Simulation summary

compound; symmetry; case; functional; remark; result
Ga3AlAs4; P3m1; neutral As vacancy (site 4 of 4), 32-atom cell; r2SCAN; doubtful: the moment doesn't fit the electron count, so bands are partly filled on this k-mesh; "total magnetic moment per cell 0.556 μB; largest local magnetic moment (spin contribution) 0.091 μB"
Lu2S3; R-3c; (0001) surface, 12.0 Å slab; PBEsol; -; surface formation energy 0.29 J/m2
CaMgSi; Pnma; (010) surface, 8.8 Å slab; PBEsol; -; CBM depth below vacuum 3.04 eV
ZrTi2C3; P-3m1; neutral V(Zr), 24-atom simulation cell, with respect to the elemental phases; PBEsol; doubtful: it includes the strain energy of another functional's geometry; energy of formation 9.15 eV
ZnSiN2; P3m1; neutral V(N) (next to 1 Si), 36-atom simulation cell, with respect to the elemental phases; PBEsol; doubtful: it includes the strain energy of another functional's geometry; energy of formation 1.95 eV
tungstenite (WS2); P6_3/mmc; ultrathin sheet, 2-layer-thick film; PET-OMAD-S+D3(BJ) (machine-learned potential); -; cleaving energy 0.95 J/m2
SnSb; I-4m2; (100) surface, 8.9 Å slab; PBEsol; -; WF 4.36 eV
SnGeSi2O8; Cmm2; neutral O(i), supercell of 24 atoms; PBEsol; -; maximum displacement of a host atom from its unrelaxed position 0.622 angstrom